Simulation summary

Mo (Im-3m), cleavage through a sheet of Pb on Mo sites in the (100) plane, 2.52 Pb per nm² or 1 per 4 primitive cells of the plane, neutral cell, cut between atomic planes 1.58 Å apart by r2SCAN+rVV10 on r2SCAN geometries (remark: the same calculation in r2SCAN missed its lab check; r2SCAN probably overstates the clean faces' magnetism) → segregation energy per Pb atom from the bulk to the relaxed fracture surface (negative for an embrittler) -4.24 eV, relative change in relaxed cleavage energy compared with the pristine crystal -22.8 %
CH adsorbed on C-precovered (11.1 nm⁻²) Si-terminated Mo3Si(110), supercell area of 1.35 nm² by optB88-vdW//rev-vdW-DF2 (remark: the same calculation in rev-vdW-DF2 missed its lab check on clean surfaces; the surface itself rearranges; the layer rearranges into a lower form than its reference; an adsorbed state may be short-lived; may include a further rebuilding of the surface) → E_form using CH4 gas and H2 gas as references 1.09 eV, change in adsorbate binding energy from the clean surface (positive = weakened, negative = strengthened) -0.23 eV
amorphous oxide of Ga and Zn in the atomic ratio 5:1, O atom (bonded to 3 Ga; 3.18 Å from the defect) at an O vacancy (charge 0; the missing O was bonded to 2 Ga and 1 Zn; nearest metals Ga at 1.6 Å, Ga at 1.7 Å, Zn at 2.6 Å, Ga at 3.0 Å and Ga at 3.3 Å) by DFT (r2SCAN) (remark: such values missed their lab check; a learned potential made the glass) → ¹⁷O quadrupolar coupling constant C_Q 4.35 MHz, ηQ 0.75
Zn_Cu in a-Cu50Ta50, arithmetic mean over sites by RPBE on r2SCAN geometries (remark: the same calculation in r2SCAN missed its lab check; a learned potential made the glass; only 2 sites gave a value; sites were chosen for an easy hop of the host's atom) → relative activation energy for vacancy hopping vs Cu (barrier difference less binding) -0.20 eV